{"formula": "rock-salt europium monoselenide", "xc": "r²SCAN+U", "mean local plus induced spin moment per Eu atom [μ_B]": 6.99}
{"formula": "TbCu(SO₄)(OH)₃", "sg": "Pnma, #62", "xc": "r²SCAN+U", "mean local plus induced spin moment per Cu atom [μ_B]": 1}